DFT results

* CrRuIrGa, (110) film, about 10 Å thick, with V for the outermost Cr: DFT (r2SCAN) density of states within about 0.2 eV of the Fermi level 0.427 states/eV per atom, spin polarisation near the Fermi level 0.50 %, largest spin moment on one atom 2.393 μB
* Cu5Ge [C2/m]: HSE12s density of states within about 0.2 eV of the Fermi level 0.213 states/eV per atom
* MnCo3 [I4/mmm], (100) surface, 8.6 Å film: hybrid DFT (HSE06) density of states within about 0.2 eV of the Fermi level 0.253 states/eV per atom, spin polarisation near the Fermi level 6.87 %, largest spin moment on one atom 4.098 μB
* Mg4Pt3 [R-3m]: DFT (PBEsol) density of states within about 0.2 eV of the Fermi level 0.322 states/eV per atom, shear modulus (Hill average) 39.05 GPa, Young's modulus (Hill average) 103.8 GPa, elastic constant C11 163.6 GPa, elastic constant C12 85.78 GPa, elastic constant C13 65.82 GPa
* orthorhombic Cd5SSe4(100) slab [Immm, no. 71], 5.9 Å thin film: DFT (LDA) density of states within about 0.2 eV of the Fermi level 0.481 states/eV per atom
* cubic Rb3Bi(110) slab [Fm-3m, no. 225], 15.8 Å thin film: DFT (PBEsol) density of states within about 0.2 eV of the Fermi level 0.762 states/eV per atom
* hexagonal intermetallic TiAl2(10-10) slab [P6_3/mmc, no. 194], 13.2 Å thin film: BEEF-vdW density of states within about 0.2 eV of the Fermi level 0.643 states/eV per atom
* HfVS2Te2 [P2/m], sheet, 2 layers: DFT (r2SCAN) density of states within about 0.2 eV of the Fermi level 0.420 states/eV per atom, spin polarisation near the Fermi level 65.25 %, largest spin moment on one atom 1.500 μB
* hexagonal Zr3Ti3SiAs2(10-10) slab [P-62m, no. 189], 17.9 Å thin film: r2SCAN+SOC density of states within about 0.2 eV of the Fermi level 0.657 states/eV per atom
* SrZrPt2, (110) film, about 10 Å thick (on the ordered crystal's own axes), with Ca for the outermost Sr: DFT (r2SCAN) density of states within about 0.2 eV of the Fermi level 0.575 states/eV per atom
* intermetallic Ti3TaNb, (110) film, ~10 Å thick, indexed on the ordered crystal's axes, outermost Nb replaced by V: DFT (PBEsol) density of states within about 0.2 eV of the Fermi level 1.591 states/eV per atom, spin polarisation near the Fermi level -0.12 %, largest spin moment on one atom 1.254 μB
* hexagonal Ni3GeSi(11-20) slab [P-6m2, no. 187], 9.5 Å thin film: DFT (PBEsol) density of states within about 0.2 eV of the Fermi level 0.591 states/eV per atom
* Hf2PSe [R3m], (11-20) surface, 3.6 Å film: hybrid DFT (HSE06) (remark: doubtful) density of states within about 0.2 eV of the Fermi level 0.210 states/eV per atom
* Pt8In [I4/mmm], (001) surface, 3.9 Å film: DFT (PBEsol) density of states within about 0.2 eV of the Fermi level 1.258 states/eV per atom
* Co5Te6 [R-3], (10-11) surface, 5.4 Å film: DFT (LDA) density of states within about 0.2 eV of the Fermi level 1.034 states/eV per atom
* rhombohedral cadmium tin arsenide CdSn2As2(11-20) slab [R-3m, no. 166], 8.1 Å thin film: DFT (PBEsol) density of states within about 0.2 eV of the Fermi level 0.319 states/eV per atom
* tetragonal intermetallic Hf5NbIn2(100) slab [I4/mmm, no. 139], 4.3 Å thin film: DFT (r2SCAN) density of states within about 0.2 eV of the Fermi level 1.036 states/eV per atom
* cubic vanadium chromium manganese silicide VCrMnSi(110) slab [F-43m, no. 216], 8.0 Å thin film: DFT (LDA) (remark: doubtful) density of states within about 0.2 eV of the Fermi level 1.038 states/eV per atom, spin polarisation near the Fermi level -14.08 %, largest spin moment on one atom 2.134 μB
* niobium vanadium carbide Nb4VC5, (110) film, roughly 9 Å in thickness, a {321} face of the cubic parent, outermost niobium substituted with chromium: DFT (PBEsol) density of states within about 0.2 eV of the Fermi level 0.495 states/eV per atom, spin polarisation near the Fermi level 2.94 %, largest spin moment on one atom 0.867 μB
* intermetallic Zr2Sn, (100) film, ca. 8 Å thick, outermost tin exchanged for aluminum: DFT (PBEsol) density of states within about 0.2 eV of the Fermi level 1.370 states/eV per atom
* tetragonal intermetallic Ba2Au [I4/mcm, no. 140]: DFT (PBEsol) density of states within about 0.2 eV of the Fermi level 1.089 states/eV per atom, shear modulus (Hill average) 8.02 GPa, Young's modulus (Hill average) 21.58 GPa, elastic constant C11 45.31 GPa, elastic constant C12 16.89 GPa, elastic constant C13 12.60 GPa
* TiPt, (110) film, about 8 Å thick, with Pd for the outermost Pt: DFT (r2SCAN) density of states within about 0.2 eV of the Fermi level 0.822 states/eV per atom
* hexagonal intermetallic Mo2Ru3Ni [P-6m2, no. 187]: DFT (r2SCAN) density of states within about 0.2 eV of the Fermi level 0.969 states/eV per atom, spin polarisation near the Fermi level -15.71 %, largest spin moment on one atom 0.663 μB
* monoclinic intermetallic W5Ag2(110) slab [C2/m, no. 12], 4.4 Å thin film: DFT (r2SCAN) density of states within about 0.2 eV of the Fermi level 0.875 states/eV per atom
* LaPtGe3 [P2/m]: DFT (r2SCAN) (remark: doubtful) density of states within about 0.2 eV of the Fermi level 0.316 states/eV per atom
* intermetallic Cr2Mn, (0001) film, roughly 12 Å in thickness, a {111} face of the cubic parent, outermost chromium substituted with vanadium: HISS density of states within about 0.2 eV of the Fermi level 0.484 states/eV per atom
* TiNiP [Pnma], (001) surface, 6.9 Å film: hybrid DFT (HSE06) (remark: doubtful: the cells may be in different spin or electronic states, so their differences needn't come from the stated change) density of states within about 0.2 eV of the Fermi level 0.273 states/eV per atom
* tetragonal intermetallic Pt3Cu2(110) slab [P4/m, no. 83], 12.9 Å thin film: DFT (r2SCAN) density of states within about 0.2 eV of the Fermi level 0.899 states/eV per atom
* trigonal intermetallic Ti3MoAl2(10-10) slab [P-3m1, no. 164], 7.7 Å thin film: DFT (LDA) density of states within about 0.2 eV of the Fermi level 0.973 states/eV per atom
* hexagonal intermetallic Ta2RuAl3(10-10) slab [P6_3/mmc, no. 194], 4.4 Å thin film: DFT (PBEsol) density of states within about 0.2 eV of the Fermi level 0.630 states/eV per atom
* Mg6Ga5Al [Immm], (001) surface, 6.4 Å film: DFT (PBEsol) (remark: doubtful) density of states within about 0.2 eV of the Fermi level 0.390 states/eV per atom
* tetragonal intermetallic Pd4Ag5 [I4/mmm, no. 139]: DFT (PBEsol) density of states within about 0.2 eV of the Fermi level 0.434 states/eV per atom, shear modulus (Hill average) 50.27 GPa, Young's modulus (Hill average) 135.9 GPa, elastic constant C11 238.6 GPa, elastic constant C12 86.28 GPa, elastic constant C13 133.4 GPa